Simulation summary

At the LAK ΔSCF on r2SCAN geometries level, a Ga atom (neighbours O at 1.83, 1.83, 1.85 and 1.85 Å; nearest metal Ga at 3.09 Å) in a-In-Ga-O (cation ratio In:Ga = 1:1) (quenched, defect-free, sample ID 5) (remark: not checked against measurements; a learned potential made the glass) shows a Ga 2p chemical shift in binding energy, referenced to the average of all Ga sites in the defect-free film of -0.06 eV.

At the r2SCAN ΔSCF level, a Ga atom (neighbours O at 1.79, 1.83, 1.86 and 2.03 Å; nearest metal Ga at 3.07 Å; 2.4 Å from the defect) at interstitial H (charge +1; as a hydroxyl; nearest metals Ga at 2.4 Å, Ga at 2.4 Å, Ga at 2.6 Å, Ga at 2.7 Å and Ga at 3.4 Å) in a-Ga2O3 (remark: not checked against measurements; a learned potential made the glass; without the cell's charged background, about 0.2 eV higher per unit of positive charge) shows a Ga 2p chemical shift in binding energy, referenced to the average of all Ga sites in the defect-free film of 0.78 eV.

At the LAK ΔSCF on r2SCAN geometries level, a Ga atom (with a share of the trapped electrons; neighbours O at 1.91, 1.91 and 1.93 Å; nearest metal Zn at 2.56 Å; 1.54 Å from the defect) at an O vacancy (charge 0; the missing O was bonded to 1 Ga and 2 Zn; nearest metals Ga at 1.5 Å, Zn at 1.7 Å, Zn at 2.2 Å, Zn at 3.1 Å and Zn at 3.2 Å) in amorphous mixed oxide of indium, gallium and zinc in the atomic proportions 1:1:4 (remark: not checked against measurements; a learned potential made the glass) shows a Ga 2p chemical shift in binding energy, referenced to the average of all Ga sites in the defect-free film of -0.26 eV.

At the r2SCAN ΔSCF level, a Ga atom (neighbours O at 1.80, 1.81 and 1.93 Å; H at 1.65 Å; nearest metal Ga at 3.01 Å; 1.65 Å from the defect) at an O vacancy holding one H (charge +1; as H on metal; the missing O was bonded to 1 In, 2 Ga and 1 Zn; nearest metals Ga at 1.8 Å, Zn at 2.2 Å, In at 2.4 Å, Ga at 3.1 Å and Zn at 3.5 Å) in amorphous In-Ga-Zn oxide (In:Ga:Zn = 2:3:1) (remark: not checked against measurements; a learned potential made the glass; includes a lasting rearrangement of the glass; without the cell's charged background, about 0.2 eV higher per unit of positive charge) shows a Ga 2p chemical shift in binding energy, referenced to the average of all Ga sites in the defect-free film of 0.07 eV.

According to r2SCAN ΔSCF, a Ga atom (neighbours O at 1.85, 1.86, 1.89, 1.94 and 2.25 Å; nearest metal Ga at 2.91 Å) in amorphous Ga-Zn oxide (Ga:Zn = 5:1) (defect-free, quenched sample 5) (remark: not checked against measurements; a learned potential made the glass) has a Ga 2p chemical shift in binding energy, referenced to the average of all Ga sites in the defect-free film of 0.13 eV.

According to r2SCAN ΔSCF on HSE06 geometries, a Ga atom (bonded to 3 O at 1.87 to 1.96 Å and 1 Zn at 2.45 Å; 1.5 Å from the defect's centre; 0.5 Å into the amorphous InGaZnO4 from the interface) at an O vacancy (charge 0; 0.2 Å into the amorphous InGaZnO4 from the interface) in a stack of amorphous Al2O3 on amorphous InGaZnO4 (remark: atoms' shifts narrowly missed their lab check; one small model of the interface) has a ΔBE(Ga 2p) vs. the interior mean of defect-free amorphous InGaZnO4 of -0.87 eV.

According to r2SCAN ΔSCF, a Ga atom (neighbours O at 1.81, 1.84, 1.86 and 1.90 Å; nearest metal In at 2.93 Å; 1.99 Å from the defect) at an O vacancy (charge +2; the missing O was bonded to 1 In and 2 Ga; nearest metals Ga at 1.7 Å, Ga at 2.0 Å, In at 2.5 Å, Ga at 3.0 Å and Ga at 3.0 Å) in a-In-Ga-O (cation ratio In:Ga = 1:2) (remark: not checked against measurements; a learned potential made the glass; without the cell's charged background, about 0.2 eV higher per unit of positive charge) has a Ga 2p chemical shift in binding energy, referenced to the average of all Ga sites in the defect-free film of 0.16 eV.

At the HSE06 ΔSCF on r2SCAN geometries level, a Ga atom (neighbours O at 1.82, 1.85, 1.86 and 1.87 Å; nearest metal Zn at 2.94 Å) in amorphous mixed oxide of indium, gallium and zinc in the atomic proportions 5:1:6 (quenched, defect-free, sample ID 7) (remark: not checked against measurements; a learned potential made the glass) shows a Ga 2p chemical shift in binding energy, referenced to the average of all Ga sites in the defect-free film of -0.09 eV.

According to HSE06 ΔSCF on r2SCAN geometries, a Ga atom (neighbours O at 1.82, 1.86 and 1.95 Å; H at 1.59 Å; nearest metal Zn at 2.95 Å; 1.59 Å from the defect) at an O vacancy holding one H (charge -1; as H on metal; the missing O was bonded to 2 Ga and 1 Zn; nearest metals Ga at 1.9 Å, Zn at 2.1 Å, Ga at 2.6 Å, Zn at 3.0 Å and Zn at 3.1 Å) in a-Ga-Zn-O (cation ratio Ga:Zn = 1:1) (remark: not checked against measurements; a learned potential made the glass; metals trap two of the electrons; without the cell's charged background, about 0.2 eV higher per unit of positive charge) has a Ga 2p chemical shift in binding energy, referenced to the average of all Ga sites in the defect-free film of -0.17 eV.

According to r2SCAN ΔSCF, a Ga atom (with a share of the trapped electrons; neighbours O at 1.90, 1.91 and 1.92 Å; nearest metal Ga at 2.55 Å; 1.57 Å from the defect) at an O vacancy (charge 0; the missing O was bonded to 2 In and 2 Ga; nearest metals Ga at 1.6 Å, Ga at 1.7 Å, In at 2.6 Å, In at 2.8 Å and Ga at 3.4 Å) in a-In-Ga-O (cation ratio In:Ga = 2:1) (remark: not checked against measurements; a learned potential made the glass; includes a lasting rearrangement of the glass) has a Ga 2p chemical shift in binding energy, referenced to the average of all Ga sites in the defect-free film of 0.08 eV.

According to HSE06 ΔSCF on r2SCAN geometries, a Ga atom (neighbours O at 1.83, 1.86 and 1.87 Å; H at 1.58 Å; nearest metal Ga at 2.93 Å; 1.58 Å from the defect) at an O vacancy holding two H (charge 0; as two H on metals; the missing O was bonded to 3 Ga; nearest metals Ga at 1.9 Å, Ga at 2.0 Å, Ga at 2.1 Å, Ga at 3.7 Å and Ga at 3.9 Å) in a-In-Ga-O (cation ratio In:Ga = 1:5) (remark: not checked against measurements; a learned potential made the glass) has a Ga 2p chemical shift in binding energy, referenced to the average of all Ga sites in the defect-free film of 0.17 eV.

At the r2SCAN ΔSCF level, a Ga atom (neighbours O at 1.83, 1.86, 1.87 and 1.87 Å; nearest metal Ga at 2.91 Å) in a-Ga-Zn-O (cation ratio Ga:Zn = 2:1) (quenched, defect-free, sample ID 3) (remark: not checked against measurements; a learned potential made the glass) shows a Ga 2p chemical shift in binding energy, referenced to the average of all Ga sites in the defect-free film of 0.14 eV.